{"compound": "TaOF2", "space_group": "P4/mmm", "method": "G₀W₀@r2SCAN", "G0W0 band narrowing at the Fermi level (r2SCAN starting point) [%]": 12, "G0W0 occupied bandwidth (r2SCAN starting point) [eV]": 0.95, "G0W0 quasiparticle weight at the Fermi level (r2SCAN starting point)": 0.53}
{"compound": "Ge2Se3", "space_group": "R-3m", "method": "G₀W₀@r2SCAN", "G0W0 band narrowing at the Fermi level (r2SCAN starting point) [%]": -1, "G0W0 occupied bandwidth (r2SCAN starting point) [eV]": 9.59, "G0W0 quasiparticle weight at the Fermi level (r2SCAN starting point)": 0.72}
{"compound": "F3 Hf1", "space_group": "#221", "method": "G₀W₀@r2SCAN", "G0W0 band narrowing at the Fermi level (r2SCAN starting point) [%]": 18, "G0W0 occupied bandwidth (r2SCAN starting point) [eV]": 0.70, "G0W0 quasiparticle weight at the Fermi level (r2SCAN starting point)": 0.47}
{"compound": "HfTe3", "space_group": "P21/m", "method": "G₀W₀@r2SCAN", "G0W0 band narrowing at the Fermi level (r2SCAN starting point) [%]": -9, "G0W0 occupied bandwidth (r2SCAN starting point) [eV]": 6.03, "G0W0 quasiparticle weight at the Fermi level (r2SCAN starting point)": 0.71}
{"compound": "Ba1 F1 K1 Nb2 O5", "space_group": "#123", "method": "G₀W₀@r2SCAN", "G0W0 band narrowing at the Fermi level (r2SCAN starting point) [%]": 7, "G0W0 occupied bandwidth (r2SCAN starting point) [eV]": 0.96, "G0W0 quasiparticle weight at the Fermi level (r2SCAN starting point)": 0.61}
{"compound": "LiHf2S4", "space_group": "Fd-3m", "method": "G₀W₀@r2SCAN", "G0W0 band narrowing at the Fermi level (r2SCAN starting point) [%]": 2, "G0W0 occupied bandwidth (r2SCAN starting point) [eV]": 0.81, "G0W0 quasiparticle weight at the Fermi level (r2SCAN starting point)": 0.63}
{"compound": "Bi2 F1 O3", "space_group": "#224", "method": "G₀W₀@r2SCAN", "G0W0 band narrowing at the Fermi level (r2SCAN starting point) [%]": 4, "G0W0 occupied bandwidth (r2SCAN starting point) [eV]": 11.16, "G0W0 quasiparticle weight at the Fermi level (r2SCAN starting point)": 0.56}
{"compound": "In1 O6 Sb2", "space_group": "#162", "method": "G₀W₀@r2SCAN", "G0W0 band narrowing at the Fermi level (r2SCAN starting point) [%]": -6, "G0W0 occupied bandwidth (r2SCAN starting point) [eV]": 3.49, "G0W0 quasiparticle weight at the Fermi level (r2SCAN starting point)": 0.64}
{"compound": "Sn2 Te3", "space_group": "#166", "method": "G₀W₀@r2SCAN", "G0W0 band narrowing at the Fermi level (r2SCAN starting point) [%]": 0.00, "G0W0 occupied bandwidth (r2SCAN starting point) [eV]": 8.02, "G0W0 quasiparticle weight at the Fermi level (r2SCAN starting point)": 0.71}
{"compound": "Al1 Ge2 N4", "space_group": "#122", "method": "G₀W₀@r2SCAN", "G0W0 band narrowing at the Fermi level (r2SCAN starting point) [%]": 6, "G0W0 occupied bandwidth (r2SCAN starting point) [eV]": 10.57, "G0W0 quasiparticle weight at the Fermi level (r2SCAN starting point)": 0.54}
{"compound": "Li1 S4 Sb2", "space_group": "#227", "method": "G₀W₀@r2SCAN", "G0W0 band narrowing at the Fermi level (r2SCAN starting point) [%]": -3, "G0W0 occupied bandwidth (r2SCAN starting point) [eV]": 1.35, "G0W0 quasiparticle weight at the Fermi level (r2SCAN starting point)": 0.64}
{"compound": "Na3In5F12", "space_group": "Im-3", "method": "G₀W₀@r2SCAN", "G0W0 band narrowing at the Fermi level (r2SCAN starting point) [%]": -2, "G0W0 occupied bandwidth (r2SCAN starting point) [eV]": 1.70, "G0W0 quasiparticle weight at the Fermi level (r2SCAN starting point)": 0.59}
{"compound": "In1 Nb2 O6 Ti1", "space_group": "#193", "method": "G₀W₀@r2SCAN", "G0W0 band narrowing at the Fermi level (r2SCAN starting point) [%]": -3, "G0W0 occupied bandwidth (r2SCAN starting point) [eV]": 0.89, "G0W0 quasiparticle weight at the Fermi level (r2SCAN starting point)": 0.59}
{"compound": "In1 Nb1 S2", "space_group": "#187", "method": "G₀W₀@r2SCAN", "G0W0 band narrowing at the Fermi level (r2SCAN starting point) [%]": 2, "G0W0 occupied bandwidth (r2SCAN starting point) [eV]": 8.20, "G0W0 quasiparticle weight at the Fermi level (r2SCAN starting point)": 0.71}
{"compound": "Ba2 Cd1 O6 Ta1", "space_group": "#225", "method": "G₀W₀@r2SCAN", "G0W0 band narrowing at the Fermi level (r2SCAN starting point) [%]": -1, "G0W0 occupied bandwidth (r2SCAN starting point) [eV]": 5.23, "G0W0 quasiparticle weight at the Fermi level (r2SCAN starting point)": 0.53}
{"compound": "Ca3 Cl3 Ge1", "space_group": "#221", "method": "G₀W₀@r2SCAN", "G0W0 band narrowing at the Fermi level (r2SCAN starting point) [%]": 12, "G0W0 occupied bandwidth (r2SCAN starting point) [eV]": 0.87, "G0W0 quasiparticle weight at the Fermi level (r2SCAN starting point)": 0.52}